First-principles data

Crystal & System & Method & Remark & Work function with the adsorbate [eV] \\
\hline
pristine Co(0001) & intact adsorbed HfCp2Cl2, θ = 1.19 nm⁻² & r²SCAN on r²SCAN+rVV10 geometries & - & 2.88 \\
pristine Cu(111) & reacted GaI3 (split into GaI (on Cu) and 2 × I (on Cu)), θ = 1.14 nm⁻² & r²SCAN on r²SCAN+rVV10 geometries & other products may be lower & 4.56 \\
Ru(0001), with a full layer of H in fcc hollows & intact adsorbed trimethyl(pyrrolidino)silane, coverage 0.99 per nm² & r²SCAN on r²SCAN+rVV10 geometries & - & 4.49 \\
pristine Ta(110) & adsorbed product of the step SiHMe3 → SiMe3* + H*, θ = 0.81 nm⁻² & r²SCAN on r²SCAN+rVV10 geometries & the product may have lower forms & 4.09 \\
W(110), with half a layer of O in threefold hollows (2×1) & reacted EtSH (split into C2H5S (on W) and H (on W)), coverage 0.88 per nm² & r²SCAN on r²SCAN+rVV10 geometries & other products may be lower & 4.34 \\